monoclinic NbMoS$_2$Se$_2$ in Pm
functional: rev-vdW-DF2
density of states within about 0.4 eV of the Fermi level: 0.548 states/eV per atom

monoclinic niobium tungsten sulfide (NbWS$_4$) in Cm, freestanding sheet, 2 layers
functional: PBE+D3(BJ)
cleavage energy: 0.62 J/m2

orthorhombic Ta-Cu-Pt-Al compound Ta$_4$Cu$_3$PtAl$_8$ in Immm
functional: PET-OMat-S (machine-learned potential)
energy of formation: -0.09 eV/atom

rhombohedral antimony tritelluride, under +3% of biaxial strain in the (0001) plane
functional: PBE+D3(BJ)
lattice constant a: 4.402 Å
lattice constant c: 28.89 Å
measured: unstrained Sb2Te3 (Bi2Te3 type, R-3m): a = 4.26, c = 30.5 Å

SnGe4C in P3m1, (11-20) surface, 5.9 Å film
functional: optB88-vdW
remark: doubtful
density of states within about 0.2 eV of the Fermi level: 0.244 states/eV per atom

monoclinic indium gallium aluminum nitride (InGaAlN$_3$) in P2$_1$
functional: PBE+D3
hole mass (harmonic mean over directions): 0.466 m_e

trigonal Pt-Ni-Al compound PtNiAl$_3$ in P3m1
functional: LDA
remark: doubtful: it includes the strain energy of another functional's geometry
energy of formation: -0.83 eV/atom

Ag4Br3Cl in Pm-3m
functional: GFN1-xTB (tight binding)
volume: 24.4 Å³/atom

platinum, neutral N$_{\mathrm{i}}$, 27-atom cell
functional: rev-vdW-DF2
density of states within about 0.4 eV of the Fermi level: 1.231 states/eV per atom

MgCuAl2 in Cmcm, (001) surface, 14.2 Å film
functional: LDA
work function: 4.40 eV

hexagonal Zr-Ru-V compound ZrRuV in P$\bar{6}$2m
functional: PET-MAD-S 1.6 (machine-learned potential)
energy of formation: -0.17 eV/atom

corundum-type indium sesquioxide in R$\bar{3}$c, (0001) surface, 9.7 Å film
functional: LDA
ionization energy: 7.12 eV
measured: In2O3 (Ia-3): ionisation energy = 8.15 eV